First-principles data

We ran vdW-DF-C09 on filled skutterudite Ru4LaP12 and found that its density of states within about 0.4 eV of the Fermi level is 0.229 states/eV per atom.
We ran DFT (PBEsol) on CuZnCd2Mg2O6 in Cm and found that its density of states within about 0.4 eV of the Fermi level is 0.191 states/eV per atom, its spin polarisation near the Fermi level is -60.75 %, its largest spin moment on one atom is 0.573 μB and its energy of mixing from MgCdZnO3 and MgCdCuO3 in the P1 structure is 8.020 meV/atom.
We ran DFT (PBE) on a bismuth atom occupying a molybdenum lattice site in a sheet of MoWTe4 (1 in every 6 substituted) and found that its density of states within about 0.4 eV of the Fermi level is 0.354 states/eV per atom.
We ran SCAN on SnGeSb4Te8 in P2/m and found that its density of states within about 0.4 eV of the Fermi level is 0.393 states/eV per atom.